Simulation summary

formula  space group  functional  enthalpy of formation [eV per atom]
CsYSe2  No. 166  r2SCAN+rVV10  -2.04
Pt4Si  No. 129  DFT-r2SCAN  -0.48
RuGa15Bi8P8  No. 1  r2SCANh  -0.18
Ag16InGa7Al8S32  I-4  r2SCANh  -0.81